DFT results

Within MS1, Rb2ZrBr3Cl3 (Fmm2) (remark: doubtful) is found to have a hole effective mass m_h* harmonically averaged over directions of 1.282 m_e.
Within DFT (PBEsol), TlHClBr (Cm) (remark: doubtful) is found to have a hole effective mass m_h* harmonically averaged over directions of 2.702 m_e.